r2SCAN run on amorphous InGaZnO4, O atom (bonded to 1 In and 2 Ga; 2.89 Å from the defect) at interstitial H (charge -1; as a hydroxyl; nearest metals Ga at 2.5 Å, Zn at 2.7 Å, In at 3.0 Å, In at 3.2 Å and Zn at 3.6 Å) (remark: not checked against measurements; a learned potential made the glass; metals trap two of the electrons, and in HSE06 such forms are almost never as stable as charge +1; includes a lasting rearrangement of the glass; without the cell's charged background, about 0.2 eV higher per unit of positive charge; with the core hole its sign may differ) finished: initial-state O 1s binding-energy shift (relative to its element's mean in the defect-free film) = 0.23 eV, initial-state O 1s binding-energy shift (relative to the same atom without the defect) = -0.01 eV